Al₇GaS₁₄Sr₂ (space group P1) was studied in optPBE-vdW (remark: doubtful), where its hole conductivity effective mass (directional harmonic mean) equals 1.083 m0.
Ba4Se2BrCl3 (space group Cm) was studied in PBEsol (remark: doubtful), where its hole conductivity effective mass (directional harmonic mean) equals 4.030 m0.
Within v2-sregTM, AuGeO₅Ta (space group C2/c) is found to have a hole conductivity effective mass (directional harmonic mean) of 3.617 m0.
Ag₂Hg₂P₂S₃Se₅ (space group P1) was studied in PBEsol, where its hole conductivity effective mass (directional harmonic mean) equals 0.781 m0, its isotropic shear modulus μ (Hill approximation) equals 16.73 GPa, its VRH-averaged elastic modulus E equals 43.35 GPa, its highest Gamma-point phonon wavenumber of the calculated cell equals 508.7 cm^-1, its E_mix (ref. AgHgPS₄ and AgHgPSe₄, both Pc) equals 2.984 meV/atom and its ν_VRH equals 0.296.
Al₂AuLiS₄ (space group I4̄) was studied in r2SCAN+D3(BJ), where its hole conductivity effective mass (directional harmonic mean) equals 1.472 m0.
Within r2SCAN-L, Ca2MgVO4 (space group Cmmm) (remark: not the ground state; doubtful) is found to have a hole conductivity effective mass (directional harmonic mean) of 4.368 m0.
SrHN (space group Cmcm) was studied in PBEsol, where its hole conductivity effective mass (directional harmonic mean) equals 0.519 m0.
Zn3BiClI2 (space group Pm) was studied in LMBJ, where its hole conductivity effective mass (directional harmonic mean) equals 0.260 m0.
MoO₁₀V₂W (space group P4̄) was studied in rVV10 (remark: not the ground state; doubtful: the gap is so narrow that the bands may be inverted), where its hole conductivity effective mass (directional harmonic mean) equals 2.765 m0.
Within HSE06+D3(BJ), Br₃IO₄Y₄ (space group Cm) is found to have a hole conductivity effective mass (directional harmonic mean) of 0.704 m0 and an E_mix (ref. YOBr and YOI, both R3̄m) of 1.277 meV/atom.
Within HISS+SOC, RbCa2O6At (space group R-3) (remark: doubtful) is found to have a hole conductivity effective mass (directional harmonic mean) of 2.528 m0.
Within PBEsol, Br₂Cl₃INa₂S (space group Fmm2) (remark: doubtful) is found to have a hole conductivity effective mass (directional harmonic mean) of 0.923 m0.